- cubic antiperovskite La3AlN: isotropic Eliashberg theory in r2SCAN superconducting critical temperature T_c (isotropic Migdal–Eliashberg, r2SCAN) 0.1 K